According to PET-OMat-S (machine-learned potential), Ru2GeSi (P21) has a formation enthalpy of -0.42 eV atom⁻¹. According to r²SCAN, Y₆ScGaN₈ (C2/m) has a formation enthalpy of -1.70 eV atom⁻¹. At the MACE-MPA-0 (machine-learned potential) level, RuNiSi₄ (P4/mmm) (remark: doubtful: it relaxed to a cell whose proportions differ from the given one's by over 8%) shows a formation enthalpy of -0.37 eV atom⁻¹. According to PBE, Pb2Sn4Se3Te3 (P2/m) (remark: doubtful: it includes the strain energy of another functional's geometry) has a formation enthalpy of -0.37 eV atom⁻¹. At the LDA level, a nanosheet of Ga₆TeSe₃S₂ (Cm) (1-layer-thick film) (remark: doubtful: it includes the strain energy of another functional's geometry) shows a formation enthalpy of -0.53 eV atom⁻¹. According to r²SCAN, TiSiC₂ (P3m1) has a formation enthalpy of -0.29 eV atom⁻¹. According to LDA, a nanosheet of Hf₃TiS₈ (P2/m) (1-layer-thick film) (remark: doubtful: it includes the strain energy of another functional's geometry) has a formation enthalpy of -1.67 eV atom⁻¹. At the PBE level, Ba₃SrZr₄O₁₂ (Pm) shows a formation enthalpy of -3.31 eV atom⁻¹. At the r²SCAN level, Na₂PdH₄ (I4/mmm) shows a formation enthalpy of -0.32 eV atom⁻¹. At the PBE level, GeSiO₄ (Cmmm) (remark: doubtful: it includes the strain energy of another functional's geometry) shows a formation enthalpy of -2.03 eV atom⁻¹. According to PBEsol, AuSbTe₂ (R3m) has a formation enthalpy of -0.07 eV atom⁻¹. According to PBE, Cs2AgGaF6 (Fm-3m) has a formation enthalpy of -2.43 eV atom⁻¹. At the PBE+D3 level, Mg₅CdO₆ (C2/m) (remark: doubtful: it includes the strain energy of another functional's geometry) shows a formation enthalpy of -2.43 eV atom⁻¹. According to PBEsol, aluminium niobate (AlNbO₄) (Cmmm) (remark: doubtful: it includes the strain energy of another functional's geometry) has a formation enthalpy of -2.88 eV atom⁻¹. At the r²SCAN level, ThFeB₄ (Cmmm) shows a formation enthalpy of -0.49 eV atom⁻¹. At the LDA level, CdZnW2O8 (P2) shows a formation enthalpy of -2.37 eV atom⁻¹.